Calculated properties

Task: estimate the RPBE//r2SCAN+rVV10 result for the removal of one surface atom as H2O(g) on hydroxylated wurtzite ZnO(0001) with 5.6 bridging OH per nm², after adsorbing 0.9 HF per nm² (1.08 nm² supercell) (remark: not checked against measurements; a rebuilt layer, which a real surface needn't reach; an upper bound; the polar slab has an unscreened field).
Answer: removal energy (at the easiest site found, with any ligands taken from the surface) 0.88 eV

Task: estimate the r2SCAN+rVV10 result for the removal of one surface atom as WO3(g) on W(110) slab, initially bare, with O surface coverage of 4.7 atoms per square nanometre (0.85 nm² supercell) (remark: not checked against measurements; an upper bound).
Answer: removal energy (at the easiest site found, with any ligands taken from the surface) 11.82 eV

Task: estimate the r2SCAN+rVV10 result for the removal of one surface atom as AlI3(g) on Al(111) slab, initially bare, with I surface coverage of 3.6 atoms per square nanometre (0.83 nm² supercell) (remark: not checked against measurements; an upper bound).
Answer: removal energy (at the easiest site found, with any ligands taken from the surface) 2.09 eV

Q: What does r2SCAN+rVV10 give for the removal of one surface atom as CuBr2(g) on Cu(100) slab, initially bare, with Br surface coverage of 11.8 atoms per square nanometre (1.01 nm² supercell) (remark: not checked against measurements; a rebuilt layer, which a real surface needn't reach; an upper bound)?
A: The removal energy (at the easiest site found, with any ligands taken from the surface) is 1.98 eV.

Task: estimate the RPBE//r2SCAN+rVV10 result for the removal of one surface atom as H2O(g) on amine-functionalized monoclinic HfO$_2$(001) with 3.8 NH$_2$/nm² and 3.8 OH/nm², both in bridging sites, after HCl adsorption at 1.9 molecules/nm² (1.05 nm² supercell) (remark: not checked against measurements; a rebuilt layer, which a real surface needn't reach; an upper bound; the starting surface has a lower form).
Answer: removal energy (at the easiest site found, with any ligands taken from the surface) 1.27 eV

Q: What does rev-vdW-DF2//r2SCAN+rVV10 give for the removal of one surface atom as CF2(g) on clean C(100)-(2×1) surface of diamond, with symmetric dimers, after uptake of 23.7 F atoms/nm² (1.01 nm² supercell) (remark: not checked against measurements; a rebuilt layer, which a real surface needn't reach; an upper bound; r2SCAN+rVV10's magnetism here may be an artefact)?
A: The removal energy (at the easiest site found, with any ligands taken from the surface) is 2.57 eV.

Q: What does r2SCAN+rVV10 give for the removal of one surface atom as SiF4(g) on Si(100)-(2×1), with one Cl on each dimer atom, after replacing 3.4 Cl per nm² by F (1.18 nm² cell) (remark: not checked against measurements; an upper bound)?
A: The removal energy (at the easiest site found, with any ligands taken from the surface) is 4.96 eV.

Task: estimate the r2SCAN+rVV10 result for the removal of one surface atom as SiCl(g) on Si0.5Ge0.5(100), with OH on each dimer's Si and H on its Ge, on alternate sides of the row, after replacing 1.6 OH per nm² by Cl (1.23 nm² cell) (remark: not checked against measurements; an upper bound; one random arrangement of the alloy).
Answer: removal energy (at the easiest site found, with any ligands taken from the surface) 6.11 eV

Q: What does r2SCAN+rVV10 give for the removal of one surface atom as H2O(g) on hydroxylated α-Al$_2$O$_3$(0001) with 15.3 × 10¹⁴ bridging OH cm⁻² and 5.8 × 10¹⁴ adsorbed HCl cm⁻² (1.37 nm² supercell) (remark: not checked against measurements; an upper bound)?
A: The removal energy (at the easiest site found, with any ligands taken from the surface) is 1.39 eV.

Q: What does RPBE//r2SCAN+rVV10 give for the removal of one surface atom as TiF4(g) on TiN(111), with a full layer of O in the places of the next N, after adsorbing 12.9 F per nm² (0.93 nm² cell) (remark: not checked against measurements; a rebuilt layer, which a real surface needn't reach; an upper bound)?
A: The removal energy (at the easiest site found, with any ligands taken from the surface) is -0.25 eV.

Q: What does HSE06//r2SCAN+rVV10 give for the removal of one surface atom as SiF4(g) on α-cristobalite SiO$_2$(101) featuring 4.9 non-geminal silanols per nm², after F-for-OH exchange of 4.9 per nm² (1.63 nm² supercell) (remark: not checked against measurements; an upper bound)?
A: The removal energy (at the easiest site found, with any ligands taken from the surface) is 11.25 eV.

Task: estimate the r2SCAN+rVV10 result for the removal of one surface atom as GeCl(g) on HCl/Ge(100) at a coverage of 1.6 HCl per nm², starting from the clean p(2×2) buckled-dimer surface (1.28 nm² supercell) (remark: not checked against measurements; an upper bound).
Answer: removal energy (at the easiest site found, with any ligands taken from the surface) 4.90 eV